Simulation summary

compound, system, functional, remark, result
"Si(111), with one H on each top Si atom", "reaction Si-H* + SiMe3(NMe2) → Si-SiMe3* + HNMe2 (ligand exchange on a hydrogen-ended surface), 1.15 nm² cell", ωB97M-V//r2SCAN+rVV10 with a CCSD(T) cluster correction, not checked against measurements, activation energy with respect to the adsorbed reactant 1.51 eV; apparent activation energy (TS relative to the separated reactants) 1.06 eV; reverse activation energy from the adsorbed products 1.31 eV; overall kinetic barrier for reaction and desorption (largest cumulative climb between any state and a later one) 1.51 eV
"dried amorphous SiO2, with strained, exposed Si and 1.4 free OH per nm²", "reaction MoOCl4 → MoOCl4* (with its Mo=O added across a bond of the surface's Si, which opens), 1.45 nm² cell", r2SCAN+rVV10, this method missed its lab check on barriers; one patch of a glass that a learned potential made; the slab has a lower form, energy barrier with respect to the adsorbed state 0.49 eV; apparent barrier (transition state vs. separated reactants) -0.39 eV